{"compound": "orthorhombic YSI", "space_group": "No. 59", "system": "two-dimensional crystal, 1-layer slab", "method": "rVV10", "harmonic mean of the directional hole effective masses [m₀]": 0.452}
{"compound": "Ba2MgAl2As4", "space_group": "C2/m", "method": "r2SCAN+rVV10", "harmonic mean of the directional hole effective masses [m₀]": 0.490}